| formula | case | theory | remark | O 1s binding energy shift in the initial-state approximation, relative to the O mean in the pristine film [eV] | O 1s binding energy shift without final-state effects, relative to the same atom in the absence of the defect [eV] |
|---|---|---|---|---|---|
| amorphous InGaZnO4 generated with a cooling rate of 270 K/ps | O atom (bonded to 2 In, 1 Ga and 1 Zn; 2.72 Å from the defect) at two interstitial H from a split H2 (charge 0; as one H on metal and a hydroxyl; the metals nearest to either H are Zn at 1.7 Å, In at 2.1 Å, Zn at 2.5 Å, Zn at 2.5 Å and In at 2.7 Å) | r²SCAN | not checked against measurements; a learned potential made the glass; with the core hole its sign may differ | -0.28 | -0.14 |